Simulation summary

Al₅Rh₄Ta [P4/mmm]
functional: GGA-PBEsol
density of states within about 0.2 eV of the Fermi level: 0.305 states/eV per atom
shear modulus (Hill average): 103.5 GPa
Young's modulus (Hill average): 264.6 GPa
elastic constant C11: 346.5 GPa
elastic constant C12: 117.8 GPa
elastic constant C13: 146.7 GPa

As₂SiZn [R3m], (11-20) biaxial strain, ε = -1%
functional: SG4
density of states within about 0.2 eV of the Fermi level: 0.149 states/eV per atom
energy relative to the unstrained cell: 1.566 meV/atom
mean in-plane stress, positive in tension: -1.087 GPa

LaAg3In2 [Cmmm]
functional: SOGGA
density of states within about 0.2 eV of the Fermi level: 0.423 states/eV per atom

TiNbSi4 [F222]
functional: BEEF-vdW
density of states within about 0.2 eV of the Fermi level: 0.269 states/eV per atom

CaInLiSc [F-43m]
functional: MS2
density of states within about 0.2 eV of the Fermi level: 0.673 states/eV per atom
mean Fermi velocity: 3.347 10⁵ m/s

AuCa₂CuP₂ [P-6m2], (10-10) biaxial strain, ε = -1%
functional: LDA
density of states within about 0.2 eV of the Fermi level: 0.209 states/eV per atom

Fe₂LuSi₂ [I4/mmm]
functional: GGA-PBEsol
density of states within about 0.2 eV of the Fermi level: 0.975 states/eV per atom

Co₄NiPt [P6/mmm], at 6 gigapascals
functional: BLYP
density of states within about 0.2 eV of the Fermi level: 1.144 states/eV per atom
spin polarisation near the Fermi level: -78.05 %
largest spin moment on one atom: 1.718 μB

Mo₃Sb₂Ti₃ [R32]
functional: rVV10
density of states within about 0.2 eV of the Fermi level: 0.640 states/eV per atom

CaYPd4In2 [P-6m2]
functional: HSE
density of states within about 0.2 eV of the Fermi level: 0.474 states/eV per atom

Al₂In₃N₃Sb₂ [R3m]
functional: LDA
density of states within about 0.2 eV of the Fermi level: 0.190 states/eV per atom

MgPd₂Zn [P4/mmm]
functional: HSE12s
density of states within about 0.2 eV of the Fermi level: 0.216 states/eV per atom
mean Fermi velocity: 10.46 10⁵ m/s